Calculated properties

crystal & system & functional & Hirshfeld partial charge on cobalt [e] & net Hirshfeld spin population at the Co site \\
\hline
gaseous Co(CO)2(NO)(NCMe)⁻ & doublet, in loosely held pieces, anion of: (acetonitrile)dicarbonyl(nitrosyl)cobalt & ωB97X-D3(BJ) & -0.12 & -0.76 \\